- AgBiSBr2 (space group No. 63): r2SCAN+rVV10 formation energy -0.6 eV/atom
- KBaTeBr (space group No. 160): r2SCAN formation energy -2.0 eV/atom
- ZnCN2 (space group No. 160): r2SCAN formation energy -0.1 eV/atom
- KHCO3 (space group No. 1): r2SCAN formation energy -1.6 eV/atom